Simulation summary

## Ba2GeP2 (space group P2_1/c)
r2SCAN results
volume: 29.9 Å³ per atom